CaCo2Ge2 in I4/mmm, No. 139, (101) surface plane, terminated by a half layer of Ca, with Co beneath; DFT-r2SCAN; outward shift δz of outer Ca atoms with respect to mid-slab -0.17 angstrom
AgHg2InS4 in I-42m, No. 121, (110) surface plane, terminated by a half layer of Hg2S2, with AgInS2 beneath, from the bulk band edges; DFT-HSE06; E_vac − E_VBM 6.37 eV
beryllium hypophosphite in P41212, No. 92, (001) surface plane, H-terminated, with P beneath, from the bulk band edges; r2SCAN+rVV10; E_vac − E_VBM 6.55 eV
Ho(TeO3)Cl in Pnma, No. 62, (010) surface plane, O-terminated, with HoTeOCl beneath; DFT-r2SCAN; outward shift δz of outer O atoms with respect to mid-slab 0.05 angstrom
Ta2PdS6 in C2/m, Ta on Pd's site; DFT-HSE06; E(0/+) - E_VBM 0.29 eV; E_CBM - E(0/+) 0.02 eV
Hf6Rh7Al16 in Fm-3m, No. 225, (100) surface plane, terminated by 4 Al, with Hf beneath and, on the other side, terminated by 4 Al, with Hf4Rh3 beneath; DFT-r2SCAN; mean surface excess energy per unit area 2.08 J/m²; mean tensile surface stress averaged over in-plane directions 1.2 N/m
Sb2Te2S in R-3m, No. 166, Sn dopant on a Sb site (Sn_Sb), in the growth that favours it most; r2SCAN+rVV10 with HSE06 band edges; energy of defect formation with the Fermi level at the gap centre 0.16 eV
ScO2 in C2/m; r2SCAN with HSE06 band edges (remark: only lower bounds); p-type Fermi-level pinning energy relative to the valence band maximum 0.28 eV; E_C − E_F at the n-type dopability limit 2.46 eV
LaTa3O9 in Pnma, No. 62, (001) surface plane, terminated by 2 Ta, with O beneath, from the bulk band edges; DFT-HSE06; electron affinity χ 2.28 eV
YWO4 in Cmmm, No. 65, (010) surface plane, O-terminated, with YWO2 beneath; r2SCAN+U; magnetic moment within the atomic spheres of the uppermost W atoms 0.45 Bohr magnetons
Er(OH)2Cl in P21/m, No. 11, (100) surface plane, O-terminated, with H beneath; r2SCAN+rVV10; outward shift δz of outer O atoms with respect to mid-slab -0.02 angstrom
zinc blende SiGe, Ga–B defect pair (Ga_Si–B_Ge), an ordered alloy; DFT-HSE06 (remark: shallow levels aren't counted); only stable defect charge -2 e